Computed values

r²SCAN predicts that Fe on the Si site in zircon-type hafnium silicate has a minimum Fe–O interatomic distance in charge state -1 of 1.82 Å, a displacement of Fe from the lattice site in charge state -1 of 0.00 Å, a minimum Fe–O interatomic distance in charge state -2 of 1.87 Å, a displacement of Fe from the lattice site in charge state -2 of 0.00 Å, a minimum Fe–O interatomic distance in charge state -3 of 1.88 Å and a displacement of Fe from the lattice site in charge state -3 of 0.06 Å.